First-principles data

Formula  Space group  Method  Mean bond length between the Y site and its 8 nearest neighbours [Å]
yttrium tantalate  P21/c  PBE  2.435